{"compound": "W2GaGeSi2", "space_group": "Aem2, #39", "method": "DFT (r2SCAN)", "volume [Å³/atom]": 14.3}